Simulation summary

crystal & symmetry & method & result \\
\hline
Bi$_{4}$MgZn$_{3}$Zr$_{4}$ & I4mm & PET-OMAD-S (machine-learned potential) & aggregate shear-wave velocity V$_{S}$ 1.861 km s⁻¹; Debye temperature Θ$_{D}$ from the average sound velocity 218.8 K \\
Na$_{2}$RbSc$_{3}$Se$_{6}$ & Cm & PET-OMAD-S (machine-learned potential) & V/N 24.4 Å³/atom \\